First-principles data

[DFT (LDA)] CaSn₂ (112̄0) (R3̄m, No. 166), 8.8 Å thin film (remark: doubtful: it includes the strain energy of another functional's geometry): surface energy = 0.90 J/m2
[r2SCAN+rVV10] TaW3Se5Te3 (P3m1), neutral Se vacancy (site 2 of 5), 48-atom cell: mean outward shift of the defect site's first shell of neighbours = -0.058 Å, largest shift of a host atom = 0.105 Å
[DFT-r2SCAN] Ba3In5 (P63/mmc), neutral In-on-Ba antisite (18-fold site), 32-atom cell, Ba-rich: formation energy = 2.79 eV
[HISS] La4SnPbO10 (P2/m): longitudinal speed of sound in a polycrystal = 5.749 km/s, transverse speed of sound in a polycrystal = 3.016 km/s, elastic Debye temperature = 420.5 K
[DFT-r2SCAN] K2Ca2SbBi (P4mm): lattice constant a = 5.359 Å, lattice constant c = 8.348 Å
[DFT (LDA)] Mo₂SiGe₃ (Cm, No. 8), neutral Mo vacancy (next to 8 Ge and 2 Si), calculated in a cell of 36 atoms: density of states within about 0.4 eV of the Fermi level = 0.208 states/eV per atom
[DFT (LDA)] In7AlP2Sb6 (Pm), Sn substituting for P (next to 4 In), 1 in 4 (remark: doubtful: it includes the strain energy of another functional's geometry): substitution energy = 0.51 eV
[HSE03] La₃AuAg₃ (100) (Imm2, No. 44), 9.3 Å thin film: theoretical band gap = 0.00 eV
[DFT-PBEsol] plutonium(III) oxysulfide (Pu₂O₂S) (P3̄m1, No. 164), N dopant on a S site, sublattice concentration 1/6 (remark: doubtful): substitution energy = 2.18 eV
[DFT (LDA)] Cu2Sb-type manganese aluminum germanide, Cr dopant on a Mn site, sublattice concentration 1/8: density of states within about 0.4 eV of the Fermi level = 0.546 states/eV per atom, spin polarisation near the Fermi level = -24.40 %, net spin moment of the cell = 15.68 μB, largest spin moment on one atom = 2.001 μB
[HSEsol] PdNi₂Au₃Sn₆ (101̄0) (P3̄m1, No. 164), 3.6 Å thin film (remark: doubtful: it includes the strain energy of another functional's geometry): surface energy = 0.93 J/m2
[DFT-r2SCAN] Be₃ZnTe₄ (P4̄3m, No. 215): theoretical widest gap near the Fermi level = 2.258 eV, theoretical gap between filled and empty levels = 2.258 eV
[DFT-r2SCAN] Ga₄Te₂SeS, neutral Ga vacancy (site 5 of 8) in a sheet, calculated in a cell of 32 atoms: net spin moment of the cell = 1 μB, largest spin moment on one atom = 0.271 μB
[TM] WIr2Al8 (Immm), (001) surface, 5.5 Å film: density of states within about 0.2 eV of the Fermi level = 0.606 states/eV per atom
[r2SCAN+SOC] Bi2SbGaTe6, As substituting for Te (site 5 of 6) in a sheet, 1 in 12: work function = 5.24 eV
[DFT-PBEsol] Zr₄GaPN₂ (112̄0) (P6̄m2, No. 187), 8.3 Å thin film: density of states within about 0.2 eV of the Fermi level = 0.460 states/eV per atom
[DFT-r2SCAN] D019 titanium trialuminide, neutral antisite Al on the Ti sublattice, calculated in a cell of 48 atoms: density of states within about 0.4 eV of the Fermi level = 0.482 states/eV per atom
[DFT-PBEsol] Y5AgSe3S (Cm): density of states within about 0.4 eV of the Fermi level = 0.497 states/eV per atom, energy of mixing from Y5AgSe4 and Y5AgS4 in the C2/m structure = 2.813 meV/atom
[WC] Mg₃TiRh₄ (P4/mmm, No. 123), Cu dopant on a Rh site, sublattice concentration 1/16: density of states within about 0.4 eV of the Fermi level = 0.353 states/eV per atom
[HSE03+SOC] AuAl (110) (I4/mcm, No. 140), 12.3 Å thin film: work function = 4.32 eV
[DFT (LDA)] Ni₂AgCuAl₆ (P3m1, No. 156), neutral antisite Al on the Ni sublattice (site 1 of 2), calculated in a cell of 40 atoms: density of states within about 0.4 eV of the Fermi level = 0.257 states/eV per atom
[vdW-DF-cx] KIBr₂ (112̄0) (R3̄m, No. 166), 7.9 Å thin film: ionization energy = 5.71 eV
[DFT-PBEsol] BaRh₂In₅ (010) (Immm, No. 71), 19.5 Å thin film: work function = 3.66 eV
[r2SCAN+rVV10] orthorhombic CaGe₂O₅, B dopant on a Ge site (5-fold site), sublattice concentration 1/8: net spin moment of the cell = 1 μB, largest spin moment on one atom = 0.449 μB